Simulation summary

crystal; space group; system; theory; remark; result
low-temperature clinopyroxene LiO6Si2V (110) surface; -; -; r2SCAN+U; -; "adsorption energy for H2O bound to a cationic metal or metalloid centre -1.11 eV; adsorption energy for NH3 bound to a cationic metal or metalloid centre -1.26 eV; ΔΔE_ads(H2O − NH3) at a metal/metalloid ion site 0.15 eV"
O6PbRb2Tl2 (131) surface; C2/m, #12; -; DFT (r2SCAN); -; "adsorption energy for H2O bound to a cationic metal or metalloid centre -0.80 eV; adsorption energy for CO bound to a cationic metal or metalloid centre -0.18 eV; ΔΔE_ads(CO − H2O) at a metal/metalloid ion site 0.63 eV"
rock salt NiO (100) surface; -; -; r2SCAN+U; -; "adsorption energy for H2O bound to a cationic metal or metalloid centre -0.61 eV; adsorption energy for NH3 bound to a cationic metal or metalloid centre -0.74 eV; ΔΔE_ads(H2O − NH3) at a metal/metalloid ion site 0.13 eV"
BiCaLaO6Sr (010) surface; Pc, #7; -; DFT (r2SCAN); with the H2O split; "adsorption energy for H2O bound to a cationic metal or metalloid centre -1.97 eV; ΔΔE_ads(CO − H2O) at a metal/metalloid ion site 1.63 eV"
CaHfO6Te (0001) surface; P312, #149; on: cation; DFT (r2SCAN); -; "adsorption energy for H2O bound to a cationic metal or metalloid centre -1.17 eV; adsorption energy for NH3 bound to a cationic metal or metalloid centre -1.09 eV; ΔΔE_ads(H2O − NH3) at a metal/metalloid ion site -0.08 eV"
InLuO3 (11-20) surface; P6_3cm, #185; -; DFT (r2SCAN); with the H2O split; "adsorption energy for H2O bound to a cationic metal or metalloid centre -1.83 eV; ΔΔE_ads(H2O − NH3) at a metal/metalloid ion site -0.76 eV"
In3VO7; Cmcm; (110) surface; r2SCAN+U; with the H2O split; "adsorption energy for H2O bound to a cationic metal or metalloid centre -2.15 eV; ΔΔE_ads(CO − H2O) at a metal/metalloid ion site 1.72 eV"
H2Na3O6Os (100) surface; P2_1/m, #11; -; DFT (r2SCAN); -; "adsorption energy for H2O bound to a cationic metal or metalloid centre -0.74 eV; adsorption energy for CO bound to a cationic metal or metalloid centre -0.21 eV; ΔΔE_ads(CO − H2O) at a metal/metalloid ion site 0.53 eV"
orthorhombic perovskite HfO3Sr (001) surface; Pnma, #62; on: cation; DFT (r2SCAN); with the H2O split; "adsorption energy for H2O bound to a cationic metal or metalloid centre -2.30 eV; ΔΔE_ads(CO − H2O) at a metal/metalloid ion site 1.81 eV"
hexagonal Li2O2 (10-10) surface; P6_3/mmc, #194; -; DFT (r2SCAN); -; "adsorption energy for H2O bound to a cationic metal or metalloid centre -0.56 eV; adsorption energy for NH3 bound to a cationic metal or metalloid centre -0.44 eV; ΔΔE_ads(H2O − NH3) at a metal/metalloid ion site -0.12 eV"
K6Co2O7; P21/c; (10-2) surface; r2SCAN+U; -; "adsorption energy for H2O bound to a cationic metal or metalloid centre -1.21 eV; adsorption energy for NH3 bound to a cationic metal or metalloid centre -0.71 eV; ΔΔE_ads(H2O − NH3) at a metal/metalloid ion site -0.50 eV"
pseudobrookite Fe2O5Ti (011) surface; -; -; r2SCAN+U; -; "adsorption energy for H2O bound to a cationic metal or metalloid centre -1.09 eV; adsorption energy for NH3 bound to a cationic metal or metalloid centre -1.23 eV; ΔΔE_ads(H2O − NH3) at a metal/metalloid ion site 0.14 eV"